First-principles data

At the vdW-DF level, cubic GeS (space group Fm-3m, #225) (at 2 GPa) shows a c11 of 157.7 GPa.
According to GGA-PBEsol, KRhCl₆ (potassium rhodium chloride) (space group R-3, #148) has a c11 of 24.12 GPa, a c12 of 22.03 GPa, a c13 of 15.89 GPa, a c33 of 36.93 GPa and a c44 of 12.35 GPa.
According to GGA-PBEsol, TiNi₃ intermetallic (space group Fm-3m, #225) (remark: doubtful: the cell is unstable against strain in DFT) has a c11 of 121.0 GPa, a c12 of 245.9 GPa and a c44 of 124.8 GPa.
At the GGA-PBEsol level, ordered Na₀.₅K₂.₅P (space group P3m1, #156) (remark: doubtful: the cell is unstable against strain in DFT) shows a c11 of 21.48 GPa, a c12 of 22.87 GPa, a c13 of 4.43 GPa, a c33 of 39.24 GPa and a c44 of 2.87 GPa.
At the SevenNet-l3i5 (machine-learned potential) level, NbRu₂ intermetallic (space group P6₃/mmc, #194) shows a c11 of 214.0 GPa, a c12 of 182.2 GPa, a c13 of 216.4 GPa, a c33 of 291.9 GPa and a c44 of -63.19 GPa.
At the SevenNet-0+D3(BJ) (machine-learned potential) level, Na₄SrTe₂F₂ (space group P4/mmm, #123) shows a c11 of 35.72 GPa, a c12 of 21.02 GPa, a c13 of -0.17 GPa, a c33 of 11.63 GPa and a c44 of -1.70 GPa.
At the SevenNet-0+D3(BJ) (machine-learned potential) level, Sr₂SeI₂ (space group R-3m, #166) (on the lattice of Sr2TeI2) shows a c11 of 29.55 GPa, a c12 of 7.64 GPa, a c13 of -0.40 GPa, a c33 of 2.33 GPa and a c44 of 0.04 GPa.
According to SevenNet-l3i5 (machine-learned potential), UPSe (space group P4/nmm, #129) has a c11 of 162.5 GPa, a c12 of 81.17 GPa, a c13 of 57.94 GPa, a c33 of 126.2 GPa and a c44 of -66.79 GPa.